formula, space group, case, functional, remark, result
Al₇BN₈, "Cm, No. 8", "Mnᵢ, atomically ordered alloy, growth limit most favourable to defect formation, manganese chemical potential of -0.09 eV measured from the element", r2SCAN with HSE06 band edges, a lower state may be missing; the host itself is unstable; the chemical potentials are unsure; not checked against measurements, defect formation energy at mid-gap 2.47 eV
niobium(III) nitride, "P6̄m2, No. 187", "vacancy-mediated sodium diffusion, Nb-site substitutional–vacancy pair, vacancy also on the Nb site", optB86b-vdW on r2SCAN geometries, not checked against measurements; a structure wasn't relaxed in its final electronic state, solute–vacancy binding enthalpy at 0 K (positive when the pair is bound) 0.64 eV